Computed values

Crystal  Case  Theory  Remark  Result
cleavage of CH3CH2OH* into CH3CHOH* and H* on the (111) face of iridium predosed with 2.5 Me-amd per square nanometre  1.61 nm² cell, Me-amd: N,N'-dimethylacetamidinate  harmonic transition-state theory on rev-vdW-DF2  this method missed its lab check on clean surfaces' barriers  log10 k_fwd (s⁻¹) at 200 °C 5.0; log10 k_fwd (s⁻¹) at 300 °C 6.3; log10 k_fwd (s⁻¹) at 400 °C 7.3; base-10 logarithm of the per-site reverse rate constant in s⁻¹ at 300 °C and unit coverages 6.2
N2O* → N2* + O* on Rh(111) at a MeCp precoverage of 1.9 nm⁻²  in-plane cell area 1.57 nm²  harmonic transition-state theory on optB88-vdW//rev-vdW-DF2  the same calculation in rev-vdW-DF2 missed its lab check on clean surfaces' barriers  log10 k_fwd (s⁻¹) at 200 °C 12.9; log10 k_fwd (s⁻¹) at 300 °C 13.0; log10 k_fwd (s⁻¹) at 400 °C 13.1; base-10 logarithm of the per-site reverse rate constant in s⁻¹ at 300 °C and unit coverages -7.8; log10 of the reactive sticking coefficient at 300 °C, neglecting site blocking by the layer 0.0
loss of one H atom from adsorbed CHCC to the Al/Ru-terminated RuAl(110) surface, leaving CCC* and H*  -  harmonic transition-state theory on RPBE//rev-vdW-DF2  -  log10 k_fwd (s⁻¹) at 200 °C 4.1; log10 k_fwd (s⁻¹) at 300 °C 5.8; log10 k_fwd (s⁻¹) at 400 °C 6.9; base-10 logarithm of the per-site reverse rate constant in s⁻¹ at 300 °C and unit coverages 6.9
elementary step CH3OH* → CH3O* + H* on CO-covered Ru(0001) with 5.9 preadsorbed CO per nm²  in-plane cell area 1.02 nm²  harmonic transition-state theory on rev-vdW-DF2  this method missed its lab check on clean surfaces' barriers  log10 k_fwd (s⁻¹) at 200 °C 4.9; log10 k_fwd (s⁻¹) at 300 °C 6.3; log10 k_fwd (s⁻¹) at 400 °C 7.3; base-10 logarithm of the per-site reverse rate constant in s⁻¹ at 300 °C and unit coverages 0.8
reaction Al(CH3CH(CH2)CH3)(Cp)* → Al(Cp)* + CH3CH(CH2)CH3* on Al-terminated D023-ZrAl3(110)  -  harmonic transition-state theory on RPBE//rev-vdW-DF2  no saddle, as the path falls straight to the products  log10 k_fwd (s⁻¹) at 200 °C 12.6; log10 k_fwd (s⁻¹) at 300 °C 12.6; log10 k_fwd (s⁻¹) at 400 °C 12.6; base-10 logarithm of the per-site reverse rate constant in s⁻¹ at 300 °C and unit coverages 8.3
H2* dissociation to 2 H* on Mo3Si(110) (Si-terminated, 8.9 Si/nm² precoverage)  in-plane cell area 1.35 nm²  harmonic transition-state theory on r2SCAN+rVV10//rev-vdW-DF2  the same calculation in rev-vdW-DF2 missed its lab check on clean surfaces' barriers; DFT didn't follow the whole path  log10 k_fwd (s⁻¹) at 200 °C 7.5; log10 k_fwd (s⁻¹) at 300 °C 8.2; log10 k_fwd (s⁻¹) at 400 °C 8.7; base-10 logarithm of the per-site reverse rate constant in s⁻¹ at 300 °C and unit coverages 2.1; log10 γ at 300 °C, γ = reaction probability per gas-surface collision -3.5
reaction CHNH2* → NH2* + CH* on Al/Cu-terminated η2-CuAl(001) (axes b < c < a)  -  harmonic transition-state theory on rev-vdW-DF2  this method missed its lab check on barriers  log10 k_fwd (s⁻¹) at 200 °C 4.2; log10 k_fwd (s⁻¹) at 300 °C 6.0; log10 k_fwd (s⁻¹) at 400 °C 7.2; base-10 logarithm of the per-site reverse rate constant in s⁻¹ at 300 °C and unit coverages -1.6
reaction Al(dmap)I* → AlI* + dmap* on Al-terminated Ni2Al3(10-11)  dmap: 1-dimethylamino-2-propoxide  harmonic transition-state theory on r2SCAN+rVV10//rev-vdW-DF2  the same calculation in rev-vdW-DF2 missed its lab check on barriers; DFT didn't follow the whole path  log10 k_fwd (s⁻¹) at 200 °C 2.8; log10 k_fwd (s⁻¹) at 300 °C 4.6; log10 k_fwd (s⁻¹) at 400 °C 5.9; base-10 logarithm of the per-site reverse rate constant in s⁻¹ at 300 °C and unit coverages 5.0